Simulation summary

| Crystal | Symmetry | Functional | E_f [eV/atom] |
|---|---|---|---|
| trigonal Nb6Li3O11 | P-3m1 | r²SCAN | -2.5 |